Compound	Symmetry	Theory	Result
Na2CrSiO4	P4/nmm	r2SCAN+U	mass density 2.90 g/cm³; E_hull (compound itself excluded from the hull) 152 meV/atom
LiAuCr₂O₄	P3̄m1	r2SCAN+U	mass density 7.46 g/cm³; E_hull (compound itself excluded from the hull) 12 meV/atom
CuSe₃S₆	C2	DFT-PBE	mass density 2.24 g/cm³; E_hull (compound itself excluded from the hull) 76 meV/atom; cohesive energy of the solid 2.94 eV/atom
AcMnSiF	P4/nmm	DFT-r2SCAN	mass density 6.92 g/cm³; E_hull (compound itself excluded from the hull) -16 meV/atom; cohesive energy of the solid 4.98 eV/atom; D(EF) 0.06 per eV per atom
K2BeFeO4	I-4	DFT-r2SCAN	mass density 3.29 g/cm³; cohesive energy of the solid 4.62 eV/atom
Ba₃Si₄B₄O₁₇	C2/c	DFT-r2SCAN	mass density 4.03 g/cm³; E_hull (compound itself excluded from the hull) 28 meV/atom; cohesive energy of the solid 6.50 eV/atom
NiOs₂Ir₂	I4/mmm	DFT-r2SCAN	mass density 20.29 g/cm³; E_hull (compound itself excluded from the hull) 69 meV/atom; cohesive energy of the solid 6.97 eV/atom; D(EF) 0.98 per eV per atom
La3YN4	P4/mmm	DFT-r2SCAN	mass density 6.57 g/cm³; cohesive energy of the solid 5.97 eV/atom